{"formula": "Li2UTe3", "sg": "C2/m", "xc": "HSE06", "maximum local spin moment [μB]": 2.109}
{"formula": "tetragonal ytterbium manganese germanide (YbMn₂Ge₂)", "sg": "I4/mmm", "case": "(100) surface, film thickness 3.9 Å", "xc": "PBEsol", "maximum local spin moment [μB]": 2.801}
{"formula": "cubic erbium tin oxide (Er₂Sn₂O₇)", "sg": "Fd3̄m", "xc": "PBEsol", "maximum local spin moment [μB]": 2.851}
{"formula": "monoclinic rubidium copper chloride (RbCuCl₃)", "sg": "C2/c", "xc": "r²SCAN+D3(BJ)", "maximum local spin moment [μB]": 0.578}
{"formula": "tetragonal holmium vanadium oxide (HoVO₄)", "sg": "I4₁/amd", "case": "(110) surface, film thickness 10.0 Å", "xc": "HSE06", "maximum local spin moment [μB]": 3.943}
{"formula": "orthorhombic titanium vanadium oxide (TiVO₄)", "sg": "Imm2", "xc": "HSEsol", "maximum local spin moment [μB]": 0.856}
{"formula": "rhombohedral rubidium gadolinium oxide (RbGdO₂)", "sg": "R3̄m", "case": "(112̄0) surface, film thickness 3.5 Å", "xc": "HISS", "maximum local spin moment [μB]": 6.869}
{"formula": "orthorhombic magnesium aluminum oxide (MgAl₂O₄)", "sg": "Cmcm", "case": "point defect Se_{Al}, 1 of 12 replaced", "xc": "PBEsol", "remark": "doubtful: differences from other cells or methods may come from unequal k-meshes, smearings or other settings", "maximum local spin moment [μB]": 0.229}
{"formula": "hexagonal tantalum molybdenum chromium nitride (Ta₂MoCrN₄)", "sg": "P6̄m2", "case": "(112̄0) surface, film thickness 5.7 Å", "xc": "HSE06", "remark": "doubtful: the result may have an error that comes from the set-up or the analysis", "maximum local spin moment [μB]": 2.866}
{"formula": "monoclinic VHf₄S₈Se₂", "sg": "Cm", "case": "2D slab, 1-layer slab", "xc": "HISS", "maximum local spin moment [μB]": 1.121}
{"formula": "kaliochalcite (KH₃Cu₂S₂O₁₀)", "case": "point defect Au_{Cu}, 1 of 4 replaced", "xc": "PBEsol", "maximum local spin moment [μB]": 0.515}
{"formula": "monoclinic scandium zinc tin nitride (Sc₂ZnSnN₄)", "sg": "Pm", "case": "neutral point defect Va_{Sn}, calculated in a cell of 32 atoms", "xc": "mBEEF", "maximum local spin moment [μB]": 0.564}
{"formula": "tetragonal strontium cobalt tungsten oxide (Sr₂CoWO₆)", "sg": "I4/m", "case": "(100) surface, film thickness 5.5 Å", "xc": "LDA", "remark": "not the ground state", "maximum local spin moment [μB]": 2.278}
{"formula": "rhombohedral cobalt platinum fluoride (CoPtF₆)", "sg": "R3̄", "case": "(101̄0) surface, film thickness 4.3 Å", "xc": "r²SCAN+rVV10", "maximum local spin moment [μB]": 3.042}
{"formula": "rhombohedral strontium lanthanum ruthenium oxide (SrLa₂RuO₆)", "sg": "R3̄", "xc": "r²SCAN+D3(BJ)", "maximum local spin moment [μB]": 1.340}
{"formula": "rhombohedral silver copper fluoride (AgCuF₆)", "sg": "R3̄", "xc": "PBEsol", "maximum local spin moment [μB]": 0.595}
{"formula": "monoclinic iron chromium selenide (FeCr₂Se₄)", "sg": "C2/m", "xc": "HSEsol", "maximum local spin moment [μB]": 3.561, "experiment": "ordered moment = 3.4 μB (monoclinic, for Fe, neutron diffraction)"}
{"formula": "TbOCl", "sg": "P4/nmm", "xc": "PBEsol+D3", "maximum local spin moment [μB]": 5.969}
{"formula": "tetragonal sodium lanthanum tungsten oxide (Na₅LaW₄O₁₆)", "sg": "I4₁/a", "case": "point defect Mg_{Na} (6-fold site), 1 of 10 replaced", "xc": "r2SCAN", "remark": "doubtful: two programs disagree under PBEsol", "maximum local spin moment [μB]": 0.362}
{"formula": "KCdCO3F", "sg": "P-6c2", "case": "neutral Cd vacancy, 42-atom cell", "xc": "MVS", "maximum local spin moment [μB]": 0.170}
{"formula": "cubic yttrium iron fluoride (YFeF₆)", "sg": "Fm3̄m", "case": "(110) surface, film thickness 8.7 Å", "xc": "r2SCAN", "maximum local spin moment [μB]": 4.051}
{"formula": "Cs2MnBr6", "sg": "Fm-3m", "case": "(111) surface, 12.2 Å film", "xc": "BLYP", "maximum local spin moment [μB]": 3.058}
{"formula": "CsGdS2", "sg": "P63/mmc", "xc": "BEEF-vdW", "maximum local spin moment [μB]": 6.748}
{"formula": "monoclinic gadolinium phosphide (GdP₅)", "sg": "P2₁/m", "case": "(001) surface, film thickness 5.2 Å", "xc": "r2SCAN", "maximum local spin moment [μB]": 7.120}